Crystal & Symmetry & System & Theory & Remark & Result \\
\hline
m-phase HfO2 (P21/c) containing scandium at 9.38% and vanadium at 9.38% of all cations & - & no applied stress, one SQS realization with cell contents Hf26Sc3V3O64 & DFT-LDA & not checked against measurements & energy relative to the polar Pca21 phase -40.1 meV per formula unit \\
a bilayer of MoSiGeN4 (N-Si-N-Mo-N-Ge-N from the bottom) on WSi2N4 with its upper layer shifted 7/12 of the cell's long diagonal from AbBcBbA AbBcBbA stacking & - & sites lettered from the bottom, anions in capitals, strained to a common lattice, AbBcBbA BcCaCcB is at 1/3 & r2SCAN+rVV10 & not checked against measurements & energy relative to AbBcBbA BcCaCcB stacking 7.45 meV per unit cell; interlayer spacing between the facing atomic planes 3.040 Å; electrostatic potential step (vacuum above minus below) -672.8 mV \\
surface step CoH(PF3)4(ads) → CoH(PF3)3(ads) + PF3(ads) on Co/Si-terminated CoSi(100) with a preadsorbed CH3 coverage of 5.1 nm⁻² & - & lateral cell area: 1.56 nm² & r2SCAN+rVV10//rev-vdW-DF2 & the same calculation in rev-vdW-DF2 missed its lab check on clean surfaces' barriers; only an estimate, as no saddle converged; the slab's lower magnetic state isn't used & energy of the transition state relative to the gas-phase reactant 1.04 eV \\
crystalline BAs (F-43m) containing 6.25 Cd_B impurities per hundred B sites (2.3×10²¹ cm⁻³) & - & periodic charge-neutral doping, pristine r2SCAN lattice constants, SOC not included & TASK on r2SCAN geometries & not checked against measurements & Fermi level below the valence band edge (undoped host with as many holes in rigid bands) 0.669 eV; density of states at the Fermi level (undoped host with as many holes in rigid bands) 5.8e+21 per eV per cm³ \\
Si0.5Ge0.5(100)-(2×1), with one H on each dimer atom, then modified (added HCl: 4.9 per nm²) & - & recoil ejection of SiHCl2 from the surface, kick along the outward normal to the group SiHCl2 as a whole, which has 1 Si-Ge bond to the surface and whose Si lies 2.42 Å below the highest atom, 1.22 nm² cell at 0 K, one trajectory after a recoil of 2.918 eV & r2SCAN molecular dynamics & may be off, as the trajectory didn't conserve energy well & largest displacement in the slab (as the SiHCl2 comes clear) 0.52 Å \\
interstitial oxygen near the interface between amorphous Al2O3 and the underlying amorphous InGa3Zn2O8 & - & 0.2 Å into the amorphous Al2O3 layer from interface #1, charge-+1 geometry bonded to 1 Ga + 1 O, charge--2 geometry bonded to 2 Ga + 1 Zn & r2SCAN meta-GGA & one site in one model; its depth differs with its charge; the same calculation in HSE06 missed its lab check & transition level above valence band of amorphous InGa3Zn2O8 (0/-2) 1.21 eV \\
amorphous In-Zn oxide (In:Zn = 5:1) & - & hydroxyl's H at interstitial H (charge -1; with two electrons trapped on metals) & HSE06 on r2SCAN geometries & such values missed their lab check, which had only other elements; a learned potential made the glass; most sites may ionize in a larger cell; some sites aren't minima in HSE06; most sites include a lasting rearrangement of the glass; most sites are probably less stable than at charge +1 & size of the quadrupole coupling C_Q of ²H (mean over the 4 sites where its O is bonded to 1 In and 1 Zn) 0.232 MHz \\
splitting of AlH(CH3)2* into AlH(CH3)* and CH3* on the aluminum-terminated (100) face of RuAl already carrying 13.0 adsorbed fluorine atoms per square nanometer & - & lateral cell area: 1.07 nm² & optB88-vdW//rev-vdW-DF2 & the same calculation in rev-vdW-DF2 missed its lab check on clean surfaces' barriers; the barrier may be too high, as the path starts above the reactants' lowest state; the saddle has no imaginary mode on a rigid slab; the surface itself rearranges; the layer rearranges into a higher form than its reference, and a lower one may exist; any barrier to entering the layer is left out; the saddle is mainly another motion than the bond's breaking & energy of the transition state relative to the gas-phase reactant -0.57 eV \\
hafnium zirconate & Pc, No. 7 & oxygen-site nitrogen complexed with zirconium-site aluminum, polar orthorhombic phase, Hf and Zr in alternate (001) planes, charge +1, spin 1/2, on the O site with 1 Hf and 2 Zr at a mean 2.11 Å, about C1 symmetry, nucleus: O with 1 N at 1.41 Å, 1 Zr at 2.16 Å and 1 Hf at 2.26 Å, 1.41 Å from the atom with the most spin & HSE06 hybrid DFT & - & principal ¹⁷O hyperfine value (smallest in size) 9.15 MHz; principal ¹⁷O hyperfine value (middle in size) 12.9 MHz; principal ¹⁷O hyperfine value (largest in size) -45.5 MHz; core-polarization part of the isotropic ¹⁷O hyperfine coupling 12.8 MHz \\
amorphous 5:1:3 indium-gallium-zinc oxide & - & Zn atom (bonded to 4 O; to 5 O without the defect; 2.27 Å from the defect) at an O vacancy (charge +2; the missing O was bonded to 1 In and 3 Zn; nearest metals Zn at 2.2 Å, In at 2.2 Å, Zn at 2.3 Å, Zn at 2.3 Å and In at 2.8 Å) & HSE06 on r2SCAN geometries & such values missed their lab check; a learned potential made the glass & quadrupole coupling C_Q of ⁶⁷Zn 12.6 MHz \\
diamond (carbon) & - & substitutional indium impurity, N↑ − N↓ equivalent to 2 μB at q = +1 and 1 μB at q = 0 & HISS & the carrier changes its orbital on the way; from an extrapolated curve; such barriers missed their lab check, and real ones can be far lower & classical capture barrier from the configuration-coordinate curves (hole capture at charge 0) 0.71 eV \\
GaEt3 adsorbed on bare GaAs(110) & - & coverage 0.74 per nm², intact & r2SCAN+rVV10 & at best metastable, as a reacted form is lower in r2SCAN+rVV10 & net Bader charge on the adsorbate -0.09 e; vacuum level shift on adsorption -0.22 eV \\